- CuSiO [C222]: r2SCAN meta-GGA volume 13.9 Å^3/atom
- TiTaCr [C2]: r2SCAN meta-GGA volume 16.2 Å^3/atom
- ScAl2N3 [I4cm]: r2SCAN meta-GGA volume 11.4 Å^3/atom
- V2MoO4 [P4122]: r²SCAN+U volume 11.5 Å^3/atom